First-principles data

formation of [MoO3(H2SiO4)]²⁻ from [MoO4]²⁻ and H4SiO4 in aqueous solution with release of H2O, ligand, in any protonation state: silicate
functional: PBE0-D3(BJ)/SMD//B3LYP-D4 with 12 explicit outer waters
remark: not checked against measurements, and ωB97M-V/SMD's mean absolute error on binding constants is 1.8 log units
log Keq at 25 °C: -5.0

formation of [MoO3(C2H4O2)]²⁻ from [MoO4]²⁻ and C2H6O2 in aqueous solution with release of H2O, ligand, in any protonation state: ethylene glycol
functional: r²SCAN-D4/SMD//B3LYP-D4 with no outer waters
remark: not checked against measurements, and ωB97M-V/SMD's mean absolute error on binding constants is 8.1 log units
log Keq at 25 °C: -5.6

aqueous equilibrium [TaO(OH)3(H2O)2] + H3P2O7⁻ + H⁺ ⇌ [Ta(H2P2O7)(OH)3(H2O)] + 2 H2O, ligand, in any protonation state: pyrophosphate
functional: r²SCAN-D4/SMD//B3LYP-D4 with no outer waters and a literature proton hydration energy
remark: not checked against measurements, and ωB97M-V/SMD's mean absolute error on binding constants is 8.1 log units
log Keq at 25 °C: 15.6

formation of [HfCl4(H2O)2] and H2O from [HfCl3(OH)(H2O)2], Cl⁻ and H⁺ in aqueous solution
functional: PBE0-D3(BJ)/SMD//B3LYP-D4 with no outer waters and a literature proton hydration energy
remark: not checked against measurements, and ωB97M-V/SMD's mean absolute error on binding constants is 8.1 log units
log Keq at 25 °C: 6.0

formation of [WO2(C6H5O7)(OH)]²⁻ from [WO4]²⁻ and C6H8O7 in aqueous solution with release of H2O, ligand, in any protonation state: citrate
functional: LC-ωPBE-D3(BJ)/SMD//B3LYP-D4 with no outer waters
remark: not checked against measurements, and ωB97M-V/SMD's mean absolute error on binding constants is 8.1 log units
log Keq at 25 °C: 19.6

complexation reaction [Mo(OH)4(H2O)2] + HF ⇌ [MoF(OH)3(H2O)2] + H2O in aqueous medium
functional: r²SCAN-D4/SMD//B3LYP-D4 with 12 explicit outer waters
remark: not checked against measurements, and ωB97M-V/SMD's mean absolute error on binding constants is 1.8 log units
log Keq at 25 °C: 2.3

the aqueous equilibrium [Ge(OH)6]²⁻ + C6H6O2 ⇌ [Ge(C6H4O2)(OH)4]²⁻ + 2 H2O, ligand, in any protonation state: catecholate
functional: LC-ωPBE-D3(BJ)/SMD//B3LYP-D4 with no outer waters
remark: not checked against measurements, and ωB97M-V/SMD's mean absolute error on binding constants is 8.1 log units
log Keq at 25 °C: 13.7

aqueous-phase addition reaction [WOF6]²⁻ + HF → [WF7(OH)]²⁻
functional: PBE0-D3(BJ)/SMD//B3LYP-D4 with no outer waters
remark: not checked against measurements, and ωB97M-V/SMD's mean absolute error on binding constants is 8.1 log units
log Keq at 25 °C: -16.6

the aqueous equilibrium [PtCl2(OH)2(H2O)2] + Cl⁻ + H⁺ ⇌ [PtCl3(OH)(H2O)2] + H2O
functional: ωB97M-V/SMD//B3LYP-D4 with 12 explicit outer waters
remark: not checked against measurements, and ωB97M-V/SMD's mean absolute error on binding constants is 1.8 log units
log Keq at 25 °C: 4.9
standard molar Gibbs energy of reaction at 25 °C: -27.9 kJ mol⁻¹

the aqueous equilibrium [TaF2(OH)4]⁻ + HF ⇌ [TaOF3(OH)(H2O)]⁻ + H2O
functional: DLPNO-CCSD(T)/CBS//B3LYP-D4 plus ωB97M-V/SMD solvation with no outer waters
remark: not checked against measurements, and ωB97M-V/SMD's mean absolute error on binding constants is 8.1 log units
log Keq at 25 °C: 13.4

formation of [TiOCl2(H2O)3] and H2O from [TiCl(OH)3(H2O)2], Cl⁻ and H⁺ in aqueous solution
functional: LC-ωPBE-D3(BJ)/SMD//B3LYP-D4 with no outer waters and a literature proton hydration energy
remark: not checked against measurements, and ωB97M-V/SMD's mean absolute error on binding constants is 8.1 log units; a structure keeps a stray imaginary mode
log Keq at 25 °C: 8.8

1:1 complex formation in water (Zr(HPO4)(OH)2(H2O)3 + H3PO4 ⇄ Zr(HPO4)(H2PO4)(OH)(H2O)4), ligand, in any protonation state: phosphate
functional: ωB97M-V/SMD//B3LYP-D4 with no outer waters
remark: not checked against measurements, and ωB97M-V/SMD's mean absolute error on binding constants is 8.1 log units
log Keq at 25 °C: 7.1
standard molar Gibbs energy of reaction at 25 °C: -40.3 kJ mol⁻¹

the aqueous equilibrium [Ta(HPO4)(OH)3(H2O)2] + H3PO4 ⇌ [Ta(H2PO4)2(OH)3(H2O)] + H2O, ligand, in any protonation state: phosphate
functional: LC-ωPBE-D3(BJ)/SMD//B3LYP-D4 with no outer waters
remark: not checked against measurements, and ωB97M-V/SMD's mean absolute error on binding constants is 8.1 log units
log Keq at 25 °C: 9.4

complexation reaction [Ru(HO2)(OH)3(H2O)2] + H2O2 ⇌ [Ru(HO2)2(OH)2(H2O)2] + H2O in aqueous medium, ligand, in any protonation state: peroxide
functional: r²SCAN-D4/SMD//B3LYP-D4 with 12 explicit outer waters
remark: not checked against measurements, and ωB97M-V/SMD's mean absolute error on binding constants is 1.8 log units
log Keq at 25 °C: 7.9

solution equilibrium [TiO(OH)4]^2- + C2H2O4 <=> [TiO(C2O4)(OH)2]^2- + 2 H2O with water as the solvent, ligand, in any protonation state: oxalate
functional: ωB97M-V/SMD//B3LYP-D4 with 12 explicit outer waters
remark: not checked against measurements, and ωB97M-V/SMD's mean absolute error on binding constants is 1.8 log units
log Keq at 25 °C: 17.4
standard molar Gibbs energy of reaction at 25 °C: -99.1 kJ mol⁻¹

the aqueous equilibrium [SbCl2(OH)(H2O)] + Cl⁻ + H⁺ ⇌ [SbCl3(H2O)] + H2O
functional: DLPNO-CCSD(T)/CBS//B3LYP-D4 plus ωB97M-V/SMD solvation with no outer waters and a literature proton hydration energy
remark: not checked against measurements, and ωB97M-V/SMD's mean absolute error on binding constants is 8.1 log units
log Keq at 25 °C: 7.7